Calculated properties

diamond cubic silicon, zinc–germanium defect pair ($\mathrm{Zn_{Si}}$–$\mathrm{Ge_{Si}}$), charge +1, spin 3/2, about C3v symmetry, nucleus: Si with 4 Si at 2.35 to 2.36 Å, 3.82 Å from the atom with the most spin, mean of 3 alike | r2SCAN on HSE06 geometries (remark: the ground state is unsure; probably depends on the cell's size; sensitive to the k-mesh) | net spin on the atom (in its Voronoi cell): 0.035 electrons
monoclinic hafnia (P2$_{1}$/c, No. 14), substitutional sulfur impurity at the oxygen site, charge +3, spin 1/2, on the O site with 3 Hf at a mean 2.08 Å, about C1 symmetry, nucleus: Hf with 6 O at 2.01 to 2.29 Å and 1 S at 2.49 Å, 2.49 Å from the atom with the most spin | HSE06 (remark: this charge is never the stable one) | net spin on the atom (in its Voronoi cell): -0.001 electrons | net d spin on the atom (in its PAW sphere): -0.002 electrons
beta-silicon nitride (P6$_{3}$/m, No. 176), substitutional carbon impurity at the silicon site, charge -1, spin 1/2, about C1 symmetry, nucleus: Si with 4 N at 1.72 to 1.74 Å, 2.52 Å from the atom with the most spin | PBEsol on HSE06 geometries (remark: this charge is never the stable one) | net spin on the atom (in its Voronoi cell): 0.039 electrons
4H-silicon carbide (P6$_{3}$mc, No. 186), oxygen–boron defect pair ($\mathrm{O_{i}}$–$\mathrm{B_{Si}}$), 4H polytype, charge 0, spin 1/2, on the hexagonal site of Si, about C1 symmetry, nucleus: Si with 4 C at 1.87 to 1.89 Å, 4.52 Å from the atom with the most spin | DD-PBE0 on HSE06 geometries | net spin on the atom (in its Voronoi cell): 0.009 electrons
alpha-quartz SiO2 (P3221), C on O's site next to interstitial F, charge 0, spin 1/2, about C1 symmetry, nucleus: F with 1 C at 1.36 Å, part of the defect, 1.36 Å from the atom with the most spin | PBEsol on HSE06 geometries | net spin on the atom (in its Voronoi cell): 0.118 electrons
sinoite (disilicon dinitride oxide), hydrogen interstitial, charge 0, spin 1/2, about Cs symmetry, nucleus: Si with 1 O at 1.62 Å and 3 N at 1.72 to 1.73 Å, 3.32 Å from the atom with the most spin, mean of 2 alike | DD-PBE0 on HSE06 geometries (remark: this charge is never the stable one) | net spin on the atom (in its Voronoi cell): 0.000 electrons
zinc-blende SiGe (F-43m), Cu on Si's site, an ordered alloy, charge -2, spin 1/2, about Cs symmetry, nucleus: Si with 4 Ge at 2.40 to 2.41 Å, 6.12 Å from the atom with the most spin, mean of 2 alike | HSE06 | net spin on the atom (in its Voronoi cell): 0.013 electrons | net s spin on the atom (in its PAW sphere): 0.001 electrons | net p spin on the atom (in its PAW sphere): 0.005 electrons